Within HSE06, Cs2KRbPt2C4 in Cm is found to have a minimum optical phonon frequency ω_min at the Γ point (imaginary modes negative) of 32.16 cm^-1.
CrB-type YGe (+1.6% biaxial strain in the (001) plane) was studied in PET-OMAD-S (machine-learned potential), where its minimum optical phonon frequency ω_min at the Γ point (imaginary modes negative) equals 103.3 cm^-1.
BiZrY in P4/nmm was studied in r2SCAN, where its atomic volume equals 26.7 Å^3/atom.
L11 CuPt in R-3m (at 3 GPa) was studied in TM, where its theoretical band gap equals 0.00 eV.